First-principles data

amorphous mixed oxide of indium, gallium and zinc in the atomic proportions 1:1:2, Zn atom (bonded to 4 O; 3.31 Å from the defect) at an O vacancy holding one H (charge -1; as H on metal; the missing O was bonded to 1 In, 1 Ga and 2 Zn; nearest metals In at 1.7 Å, In at 2.1 Å, Zn at 2.2 Å, Ga at 2.7 Å and Zn at 3.2 Å)
functional: DFT-r2SCAN
remark: not checked against measurements; a learned potential made the glass; metals trap two of the electrons, and in HSE06 such forms are almost never as stable as charge +1; includes a lasting rearrangement of the glass; without the cell's charged background, about 0.2 eV higher per unit of positive charge; with the core hole its sign may differ
initial-state Zn 1s binding-energy shift (relative to its element's mean in the defect-free film): -0.33 eV
initial-state Zn 1s binding-energy shift (relative to the same atom without the defect): 0.01 eV

cristobalite-like GeSe2 in I-42d, Se-site N (N_Se)
functional: r2SCAN+rVV10 with HSE06 band edges + a polaron self-interaction correction
remark: this method missed its lab check on levels
zero phonon line (electron capture at charge 0): 1.82 eV
relaxation energy (electron capture at charge 0): 0.38 eV
mean phonon energy (electron capture at charge 0): 34 meV
lower bound on the Huang Rhys factor (electron capture at charge 0): 11.3
classical barrier to nonradiative capture (electron capture at charge 0): 1.35 eV
emission width at 300 K (electron capture at charge 0): 0.35 eV

bond cleavage in Ta(NH)Cl3* yielding TaNCl3* + H* on ε-TaN(10-11) terminated by N atoms
functional: optB88-vdW//rev-vdW-DF2
remark: this method puts whole depositions too far uphill
reaction energy (each species adsorbed separately): -1.01 eV

amorphous mixed oxide of indium, gallium and zinc in the atomic proportions 4:2:3, In atom (bonded to 5 O; to 6 O without the defect; 2.60 Å from the defect) at an O vacancy (charge +2; the missing O was bonded to 2 In and 2 Ga; nearest metals Ga at 2.3 Å, In at 2.3 Å, Ga at 2.6 Å, In at 2.6 Å and In at 3.4 Å)
functional: DFT-r2SCAN
remark: such values missed their lab check, which had only other elements; a learned potential made the glass; the sign means little, as η is near 1
quadrupole coupling C_Q of ¹¹⁵In: -302 MHz
field-gradient asymmetry η: 0.97

fivefold site on the (01-12) surface of GaF3, ligand transfer F* + Al(CH3)3 → CH3* + AlF(CH3)2, which hands CH3 to a top Ga atom (originally bonded to 5 F), 2.01 nm² supercell
functional: RPBE//r2SCAN+rVV10
remark: not checked against measurements; a ligand has nearly transferred in the adsorbed state
adsorption energy before reaction (negative if bound): -1.20 eV

a free-standing (001) film of 4 cation layers cut from polar orthorhombic (Pca21) HfO2, polar axis c, with 1 × (OH⁻ added on the positive face and H⁺ added on the negative face) per 26 Å² cell
functional: PBEsol on r2SCAN+rVV10 geometries
remark: not checked against measurements
surface energy (mean of both faces, relative to the crystal and free H2O at 0 K): 1.25 J/m²
energy relative to the bulk monoclinic (P21/c) phase and free H2O at 0 K: 571.8 meV per cation
energy of the crystal that it was cut from relative to the bulk monoclinic (P21/c) phase: 60.0 meV per cation

methylated a-SiO2 representing SiOCH, with surface densities of 2.8 nm⁻² for Si-CH3 and 1.4 nm⁻² for OH, reaction O-H* + MoF6 → O-MoF5* + HF, surface cell area 1.45 nm²
functional: r2SCAN+rVV10
remark: one patch of a glass that a learned potential made; the slab may have a lower form
length of the new Mo-O bond in the product: 1.83 Å

amorphous InGaZnO4 of low density (4.75 g/cm³), O atom (bonded to 1 In and 2 Ga at 1.82 to 2.10 Å) (the lower in coupling of 2 such), defect-free, quenched sample 4
functional: LAK on r2SCAN geometries
remark: such values missed their lab check; a learned potential made the glass
quadrupole coupling C_Q of ¹⁷O: 3.59 MHz

C15 Laves phase BaPd2, r2SCAN-relaxed structure
functional: PBEsol + Boltzmann transport with a constant mean free path
remark: the same calculation in r2SCAN missed its lab check; the mean Hall coefficient's sign depends on the scattering that is assumed
ordinary weak-field Hall coefficient at 295 K (negative if electron-like): -35.6 ×10⁻¹⁰ m³/C

0.5 ML O(3-fold hollow)/Mo(110)-(2×1), Mo atom (in C5MoO5; bonded to 5 C, and to O of the surface) of reacted Mo(CO)6 (split into C5MoO5 (on Mo and O) and CO (on Mo)), adsorbed at an areal density of 0.89/nm²
functional: r2SCAN+rVV10
remark: other products may be lower
shortest bond length Mo-C: 2.00 Å
longest bond length Mo-C: 2.21 Å
bond length Mo-O (to the surface): 2.14 Å
height above the adsorbate-free surface's top heavy atom: 1.5 Å

amorphous mixed oxide of indium, gallium and zinc in the atomic proportions 10:1:1, O atom (bonded to 2 In and 1 Ga; to 3 In without the defect; 2.83 Å from the defect) at interstitial H (charge -1; as a hydroxyl; nearest metals In at 2.5 Å, In at 2.8 Å, In at 2.8 Å, Ga at 2.8 Å and Zn at 2.9 Å)
functional: DFT-r2SCAN
remark: such values missed their lab check; a learned potential made the glass; it may ionize in a larger cell; metals trap two of the electrons, and in HSE06 such forms are almost never as stable as charge +1; includes a lasting rearrangement of the glass
quadrupole coupling C_Q of ¹⁷O: 4.35 MHz
field-gradient asymmetry η: 0.67

clean (110)-oriented GaAs surface, surface Ga atom (bonded to 3 As, and to Cl and Hf of the adsorbate; 0.6 Å below the adsorbate-free surface's top heavy atom) beside intact adsorbed HfCl4, adsorbed at an areal density of 0.74/nm²
functional: r2SCAN on r2SCAN+rVV10 geometries
Bader charge of Ga (ground state): 0.76 e
Bader charge of Ga (with the core hole, counting its charge): 0.71 e

am-Ga2O3, O atom (bonded to 3 Ga; 2.80 Å from the defect) at an O vacancy (charge 0; the missing O was bonded to 3 Ga; nearest metals Ga at 1.5 Å, Ga at 1.7 Å, Ga at 2.2 Å, Ga at 3.3 Å and Ga at 3.5 Å)
functional: DFT-r2SCAN
remark: such values missed their lab check; a learned potential made the glass
quadrupole coupling C_Q of ¹⁷O: 5.70 MHz
field-gradient asymmetry η: 0.11

fcc Cu(111) / 6 atomic planes of Ta-terminated anti-CdI2-type Ta2N(0001) / fcc Cu(111) junction, bottom-up layer order, 13:9:13 surface meshes in the common cell, largest strain 0.8%, in-plane misorientation of close-packed rows 14° between layers 1 and 2 and 14° between layers 2 and 3, crystal axes of the two leads aligned
functional: DFT-PBEsol
remark: the same calculation in r2SCAN missed its lab check; an idealized interface
work of adhesion (between the Ta2N and the upper Cu): 4.19 J/m²

CH2NH2* → CH2NH* + H* on the Si-terminated Mo3Si(110) surface
functional: RPBE//rev-vdW-DF2
activation barrier from the adsorbed reactant: 1.39 eV

gas-phase dissociative electron attachment e⁻ + InMe3(OMe2) → InMe3⁻ + Me2O
functional: ωB97M-V//ωB97X-D3(BJ)
remark: not checked against measurements
thermochemical threshold energy at 0 K: 0.33 eV